In experiments on ZrO2 (monoclinic, P21/c), the mean surface energy is 3.4 J/m² (surface enthalpy, anhydrous surface, averaged over facets, calorimetry on nanoparticles). DFT (PBE) gives the (100) surface of zirconium(IV) oxide (ZrO$_{2}$) (space group #29) (7.9 Å film) (remark: doubtful: it includes the strain energy of another functional's geometry) an E$_{surf}$ of 1.10 J/m2.